Simulation summary

Calculations on InGa5As3P3 (space group P3m1) with r2SCAN yield a direction-averaged hole mass mh (harmonic mean) of 0.276 mₑ.
With PBEsol, we obtain for trigonal BeZnSeTe (space group P3m1) (+1.5% biaxial strain in the (0001) plane) a direction-averaged hole mass mh (harmonic mean) of 0.293 mₑ, a strain energy of 3.372 meV/atom and an average in-plane stress (σxx + σyy)/2 (tensile > 0) of 1.759 GPa.
With WC, we obtain for cotunnite (lead(II) chloride) (space group Pnma) a direction-averaged hole mass mh (harmonic mean) of 1.648 mₑ.
With LDA, we obtain for 2H-tungsten telluride (remark: doubtful) a direction-averaged hole mass mh (harmonic mean) of 0.495 mₑ.
Experimentally, C (diamond, Fd-3m) at ambient pressure has a hole mass of 1.1 m_e (300 K). With PBE, we obtain for cubic diamond (carbon) (at 4 GPa) a direction-averaged hole mass mh (harmonic mean) of 0.345 mₑ.
With PBEsol, we obtain for rhombohedral scandium bismuth iron oxide (ScBi2FeO6) (space group R3) a direction-averaged hole mass mh (harmonic mean) of 3.092 mₑ and a maximum site-projected spin moment of 3.938 μB.
With LDA, we obtain for monoclinic In2AlPAs2 (space group Cm) (+1.6% uniaxial strain along [010]) a direction-averaged hole mass mh (harmonic mean) of 0.125 mₑ, a strain energy of 1.668 meV/atom and a σ_uniaxial (tensile > 0) of 1.442 GPa.
Calculations on monoclinic Cs2Ge2Br3I3 (space group Cm) (-1.2% biaxial strain in the (001) plane) with PBEsol yield a direction-averaged hole mass mh (harmonic mean) of 0.051 mₑ and an average in-plane stress (σxx + σyy)/2 (tensile > 0) of -0.511 GPa.
Calculations on monoclinic SnSi2O6 (space group C2) (+2.4% biaxial strain in the (100) plane) with revPBE+D3(BJ) yield a direction-averaged hole mass mh (harmonic mean) of 3.117 mₑ, a strain energy of 3.245 meV/atom and an average in-plane stress (σxx + σyy)/2 (tensile > 0) of 1.478 GPa.
With GFN1-xTB (tight binding), we obtain for monoclinic GeSi2N4 (space group Cc) (-3% biaxial strain in the (001) plane) (remark: doubtful) a direction-averaged hole mass mh (harmonic mean) of 2.525 mₑ.
Calculations on Pb2CdAs2 (space group Cmc21) with PBE yield a direction-averaged hole mass mh (harmonic mean) of 0.259 mₑ.
With LDA, we obtain for Cs3BrI2 (space group P4/mmm) (+1% biaxial strain in the (001) plane) a direction-averaged hole mass mh (harmonic mean) of 1.065 mₑ, a strain energy of 0.969 meV/atom and an average in-plane stress (σxx + σyy)/2 (tensile > 0) of 0.374 GPa.
Calculations on monoclinic GeSi2 (space group Cm) (+0.75% uniaxial strain along [001]) with LDA yield a direction-averaged hole mass mh (harmonic mean) of 0.171 mₑ.
Calculations on tetragonal barium lead hafnium oxide (BaPbHf2O6) (space group P4/mmm) (-3% biaxial strain in the (001) plane) with PBE (remark: doubtful) yield a direction-averaged hole mass mh (harmonic mean) of 1.433 mₑ.
Calculations on monoclinic sodium tin oxide (Na4SnO3) (space group Cc) with PBEsol+D3(BJ) yield a direction-averaged hole mass mh (harmonic mean) of 2.022 mₑ.
With PW91, we obtain for tetragonal BaFCl (space group P4/nmm) a direction-averaged hole mass mh (harmonic mean) of 1.813 mₑ.
Calculations on rhombohedral copper aluminum titanium oxide (CuAlTi2O6) (space group R3) with PBEsol (remark: doubtful) yield a direction-averaged hole mass mh (harmonic mean) of 4.139 mₑ.
With PBE, we obtain for tetragonal lead hafnium zirconium oxide (Pb2HfZrO6) (space group P4/mmm) (remark: doubtful) a direction-averaged hole mass mh (harmonic mean) of 1.728 mₑ.
With LDA, we obtain for trigonal sodium tetrachloroindate (space group P3m1) (remark: doubtful) a direction-averaged hole mass mh (harmonic mean) of 2.490 mₑ.
With PBE, we obtain for orthorhombic HfSO5 (space group Pnma) (remark: doubtful) a direction-averaged hole mass mh (harmonic mean) of 1.633 mₑ.
With PBE, we obtain for monoclinic Y2In3BN6 (space group Cm) (remark: doubtful) a direction-averaged hole mass mh (harmonic mean) of 1.339 mₑ.
Calculations on AlNbO4 (space group Pmn21) with PBE+rVV10L yield a direction-averaged hole mass mh (harmonic mean) of 0.990 mₑ.
With PBE, we obtain for Hf3ZrO8 (space group Pmm2) (on the lattice of Hf3TiO8) a direction-averaged hole mass mh (harmonic mean) of 1.221 mₑ.
With revPBE, we obtain for Tl9Sb2AsS9 (space group P3m1) (+3% biaxial strain in the (11-20) plane) (remark: doubtful) a direction-averaged hole mass mh (harmonic mean) of 1.675 mₑ.
Calculations on monoclinic ordered Si0.5Ge2.5N4 (space group Pm) (+0.75% shear strain between [010] and [001]) with vdW-DF-cx (remark: doubtful) yield a direction-averaged hole mass mh (harmonic mean) of 8.359 mₑ.
With PBEsol, we obtain for trigonal barium calcium tin oxide (Ba2CaSn3O9) (space group P-3m1) (remark: doubtful) a direction-averaged hole mass mh (harmonic mean) of 0.971 mₑ.
With PBEsol, we obtain for BaSrHfTiO6 (space group Pmmm) a direction-averaged hole mass mh (harmonic mean) of 1.223 mₑ.
Calculations on tetragonal strontium lead tin oxide (SrPbSn2O6) (space group P4/mmm) with PBE (remark: doubtful) yield a direction-averaged hole mass mh (harmonic mean) of 1.404 mₑ.
With PBE, we obtain for monoclinic zinc cadmium tin oxide (ZnCdSn4O6) (space group Cm) (remark: doubtful) a direction-averaged hole mass mh (harmonic mean) of 1.935 mₑ.
Calculations on orthorhombic scandium aluminum nitride (Sc2AlN3) (space group Immm) (on the lattice of Sc2GaN3) with RPBE yield a direction-averaged hole mass mh (harmonic mean) of 0.413 mₑ.
With PBEsol, we obtain for alpha-copper gallium oxide (remark: doubtful) a direction-averaged hole mass mh (harmonic mean) of 1.563 mₑ.
With PBE, we obtain for trigonal ordered MoS0.25Se1.75 (space group P3m1) (+1% biaxial strain in the (0001) plane, other dimensions held) a direction-averaged hole mass mh (harmonic mean) of 0.986 mₑ.